Calculated properties

1. elementary step (CH₃)₂NNH₂* → N(CH₃)₂* + NH₂* on Rh(111) at an Cl precoverage of 6.0 nm⁻², 1.01 nm² cell: rev-vdW-DF2 (remark: this method missed its lab check on clean surfaces' barriers; the layer rearranges into a higher form than its reference, and a lower one may exist; any barrier to entering the layer is left out) transition-state level on the energy profile, with the gas-phase reactant as zero -0.75 eV
2. (110) surface of molybdenum with a 2×1 superstructure of oxygen in threefold hollows at half-monolayer coverage, Cl atom (bonded to W, and to 2 Mo of the surface) of intact adsorbed WCl5, adsorbed at an areal density of 0.89/nm²: r2SCAN on r2SCAN+rVV10 geometries (remark: partly dissociated, with a bond stretched by over 18%; at best metastable, as a reacted form is lower) ground-state partial charge on Cl from Bader analysis -0.58 e
3. rutile SnO2 (space group P42/mnm), Pt on Sn's site, charge +1, spin 1/2, about D2h symmetry, nucleus: O with 1 Pt at 1.94 Å and 2 Sn at 2.16 Å, 1.94 Å from the atom with the most spin, mean of 2 alike: r2SCAN on HSE06 geometries (remark: in a test radical the isotropic part was over 25% off the all-electron value) isotropic ¹⁷O HFCC -23.6 MHz, anisotropic ¹⁷O hyperfine coupling constant b (A∥ = a + 2b) -29.9 MHz
4. amorphous In-Ga-Zn oxide (In:Ga:Zn = 3:2:1), Zn atom (neighbours O at 1.98, 1.98 and 1.99 Å; H at 1.67 Å; nearest metal Zn at 3.15 Å; 1.67 Å from the defect) at an O vacancy with one H 2.4 Å away (charge -1; as H on metal; the missing O was bonded to 1 In, 1 Ga and 2 Zn; the metals nearest to the vacant site are In at 1.7 Å, In at 1.9 Å, Ga at 2.5 Å, In at 2.5 Å and In at 3.4 Å): HSE06 ΔSCF on r2SCAN geometries (remark: not checked against measurements; a learned potential made the glass; it may ionize in a larger cell; metals trap two of the electrons, and in HSE06 such forms are almost never as stable as charge +1; without the cell's charged background, about 0.2 eV higher per unit of positive charge) Zn 2p core-level shift (CLS) from the mean Zn binding energy in the pristine film 0.00 eV
5. cubic diamond (C), Ir substitutional, charge 0, spin 1/2, about C3v symmetry, nucleus: C with 4 C at 1.54 to 1.56 Å, 3.08 Å from the atom with the most spin, mean of 3 alike: PBEsol on HSE06 geometries isotropic ¹³C hyperfine coupling constant 8.76 MHz, axial component b of the carbon-13 hyperfine tensor (A∥ = a + 2b) 0.56 MHz, Voronoi atomic spin population ρ 0.005 electrons
6. AlSb (space group No. 216), H interstitial, 1E20 defects/cc, defect charge +1, free-carrier scattering off: PBEsol (partly with r2SCAN force constants) + T-matrix and Boltzmann transport (remark: the same calculation in r2SCAN missed its lab check on dopants that give free carriers; the defect's scattering is probably a little low; rough, as an atom is too loosely held to be harmonic) mean defect-induced phonon scattering rate at 0.5 THz 0.078 ns⁻¹, mean defect-induced phonon scattering rate at 1 THz 4.0 ns⁻¹, mean defect-induced phonon scattering rate at 1.5 THz 53 ns⁻¹, mean defect-induced phonon scattering rate at 2 THz 31 ns⁻¹, mean defect-induced phonon scattering rate at 3 THz 8.4 ns⁻¹
7. RhAl (space group Pm-3m), in tension along [110], other stresses relaxed: r2SCAN meta-GGA d(Rh–Al) of the most stretched bond at tensile strain ε = 0% 2.578 Å, d(Rh–Al) of the most stretched bond at tensile strain ε = 1% 2.593 Å, d(Rh–Al) of the most stretched bond at tensile strain ε = 2.5% 2.616 Å, d(Rh–Al) of the most stretched bond at tensile strain ε = 5% 2.656 Å, d(Rh–Al) of the most stretched bond at tensile strain ε = 7.5% 2.696 Å
8. amorphous-phase Ga<sub>2</sub>O<sub>3</sub>, O atom (bonded to 4 Ga; 3.42 Å from the defect) at an O vacancy holding two H (charge +2; as one H on metal and a hydroxyl; the missing O was bonded to 3 Ga; nearest metals Ga at 1.9 Å, Ga at 2.3 Å, Ga at 2.5 Å, Ga at 2.7 Å and Ga at 2.9 Å): r2SCAN meta-GGA (remark: not checked against measurements; a learned potential made the glass; without the cell's charged background, about 0.2 eV higher per unit of positive charge; with the core hole its sign may differ) O 1s XPS binding energy shift (initial-state approximation) referenced to the mean of all O sites in the defect-free film -0.07 eV, initial-state chemical shift of the O 1s XPS binding energy from the same atom's defect-free value 0.04 eV
9. the reactant complex of the gas-phase protolysis HfHF3 + H2 → HfH2F2 + HF, singlet: ωB97X-D3(BJ) r(Hf–F) of the scissile bond 1.91 Å, Mayer bond index of the Hf-F bond that the reaction cleaves 0.98, interatomic distance for the H–H bond that undergoes cleavage 0.76 Å, Mayer bond order of the H-H bond cleaved in the reaction 0.91, Hf–H separation for the bond created by the reaction 2.75 Å, Mayer bond order of the Hf–H bond formed in the reaction 0.07
10. [Ce(C<sub>7</sub>H<sub>3</sub>NO<sub>4</sub>)(H<sub>2</sub>O)<sub>6</sub>]+ in water, capped square antiprismatic, doublet, ligand bound by 2 carboxyl O and 1 ring N; ligand, in any protonation state: dipicolinate: B3LYP-D4/C-PCM with no outer waters shortest Ce–O(carboxyl) bond length 2.461 Å, Ce–O(ligand carboxyl) bond length (max.) 2.476 Å, r(Ce–N_ring) 2.611 Å, r<sub>min</sub>(Ce–O<sub>water</sub>) 2.613 Å, greatest cerium–oxygen bond length to an aqua ligand 2.651 Å
11. polar orthorhombic HfO<sub>2</sub> (space group No. 29), complex of La replacing Hf and Zr replacing Hf, charge 0, spin 1/2, about C1 symmetry, nucleus: Hf with 7 O at 2.02 to 2.25 Å, 2.1 Å from the atom with the most spin: HSE06 hybrid DFT (remark: a lower, rearranged state exists; the electron may be partly the host's own) Voronoi atomic spin population ρ -0.012 electrons, s-orbital spin population in the atom's PAW sphere -0.001 electrons, d contribution to the site's PAW-sphere spin magnetisation -0.012 electrons
12. a-InGaZnO (In:Ga:Zn = 2:3:1), O atom (bonded to 2 Ga and 1 Zn at 1.83 to 1.97 Å), quenched structure 4, no defects: r2SCAN meta-GGA (remark: such values missed their lab check; a learned potential made the glass) ¹⁷O quadrupole coupling C_Q (eQV_zz/h) 4.28 MHz, electric field gradient asymmetry parameter 0.60
13. Si dangling bond (backed by two Si and one O) with added H near the interface of SiO2 on Si(001) under 1.5% biaxial tension, 0.8 Å deep in Si, measured from interface 2: HSE06 hybrid DFT (remark: one site in one model; shallow levels aren't counted; a lower structure may be missing) defect charge stable across the Si bandgap 0.00 e
14. amorphous In-Ga-Zn oxide (In:Ga:Zn = 10:1:1), In atom (with a share of the trapped electrons; neighbours O at 2.09, 2.21, 2.32 and 2.38 Å; nearest metal In at 3.03 Å; 2.85 Å from the defect) at interstitial H (charge -1; as a hydroxyl; nearest metals Zn at 2.5 Å, In at 2.6 Å, In at 2.8 Å, In at 2.9 Å and In at 3.3 Å): r2SCAN meta-GGA (remark: such values missed their lab check, which had only other elements; a learned potential made the glass; it may ionize in a larger cell; metals trap two of the electrons, and in HSE06 such forms are almost never as stable as charge +1) ¹¹⁵In nuclear quadrupole coupling constant (C_Q) -387 MHz, electric field gradient asymmetry parameter 0.27
15. isolated gold adatom on the (111) surface of platinum subjected to 3% tensile biaxial strain: DFT (PBEsol) minimum adatom–Pt distance in the ground-state adsorption geometry 2.63 Å, Δz from the clean surface's topmost atom, at the most stable binding site 1.92 Å, Bader charge at the preferred adsorption site -0.02 e, Hirshfeld spin moment (absolute value) of the adsorbed atom at its global-minimum adsorption site 0.00 Bohr magnetons, ΔE<sub>hcp</sub>-fcc 0.179 eV
16. Co (space group Fm-3m), (223) surface, unreconstructed, vicinal to (111): r2SCAN+rVV10 on rescaled PBEsol geometries (remark: not checked against measurements) work function Φ 4.87 eV [observed: Co (fcc, Fm-3m): work function = 5 eV]
17. monoclinic ZrO2 (space group P21/c), C on O's site next to F on O's site, charge 0, spin 1/2, on the O site with 4 Zr at a mean 2.21 Å and the O site with 3 Zr at a mean 2.09 Å, about C1 symmetry, nucleus: O with 4 Zr at 2.15 to 2.30 Å, 2.59 Å from the atom with the most spin: HSE06 hybrid DFT (remark: this charge is never the stable one) l = 1 component of the spin population in the atom's PAW sphere 0.045 electrons
18. one Bi atom on free-standing monolayer 1H-MoSe2 with O in place of one Se of the upper face: rev-vdW-DF2 on r2SCAN+rVV10 geometries (remark: not checked against measurements; assumes that the spin changes freely) activation energy for passing through the sheet from above, starting from the landing site 4.98 eV, ΔE‡ for upward passage through the sheet, relative to the landing site on the lower face 4.79 eV
19. interstitial Cu atom in the vicinity of the a-Al<sub>2</sub>O<sub>3</sub>/a-InGa<sub>3</sub>Zn<sub>2</sub>O<sub>8</sub> interface, 1.0 Å from interface 2 in a-InGa<sub>3</sub>Zn<sub>2</sub>O<sub>8</sub>, bonded to 4 O for q = +3 and to 2 O for q = +1: HISS (remark: one site in one model; the glass itself may hold the carrier; includes a wider rearrangement of the stack; the defect moves or rebonds away from this site; not converged with the cell's size) E<sub>t</sub> − E<sub>v</sub> (+3/+2), a-InGa<sub>3</sub>Zn<sub>2</sub>O<sub>8</sub> 0.49 eV, E<sub>t</sub> − E<sub>v</sub> (+2/+1), a-InGa<sub>3</sub>Zn<sub>2</sub>O<sub>8</sub> 3.21 eV
20. IrSi (space group No. 62), Zn diffusing by the vacancy mechanism, replacing silicon, paired with a silicon vacancy, b the shortest and c the longest axis: optB86b-vdW on r2SCAN geometries (remark: not checked against measurements) binding energy of the solute–vacancy pair (positive values mean binding) 0.19 eV
21. C-type O<sub>3</sub>Sc<sub>2</sub>, complex of an O monovacancy and a H interstitial, charge 0, C1 symmetry, local vibrational mode: the 2nd highest of 2: r2SCAN meta-GGA (remark: the H fills the vacancy) fraction of the mode's kinetic energy localized on the defect's H atom 0.96, vibration angle of the defect's H atom from a ⟨111⟩ direction 8 °
22. MoP (space group No. 187), Au diffusing by the vacancy mechanism, Mo-site species + V_Mo pair, chemical-potential range cut off by elemental precipitation or spontaneous vacancies, stability against other compounds not imposed: r2SCAN meta-GGA (remark: this method missed its lab check; a structure wasn't relaxed in its final electronic state; a saddle isn't fully relaxed; diffusion in real samples may be far faster) diffusion activation energy at the equilibrium vacancy concentration under Mo-rich conditions 5.78 eV, diffusion activation energy at the equilibrium vacancy concentration under P-rich conditions 4.37 eV
23. a-In-Ga-O (cation ratio In:Ga = 1:5), O atom (bonded to 1 In and 2 Ga at 1.84 to 2.24 Å), quenched structure 8, no defects: r2SCAN meta-GGA (remark: such values missed their lab check; a learned potential made the glass) ¹⁷O quadrupole coupling C_Q (eQV_zz/h) 5.53 MHz, electric field gradient asymmetry parameter 0.15
24. ScAl7N8 (space group Cm), vanadium (V, which isn't a vacancy) on Al's site, an ordered alloy, on the 2a site with 4 N neighbours at a mean 1.91 Å: HSE06 hybrid DFT (remark: this method missed its lab check) max. stable charge state q 2 e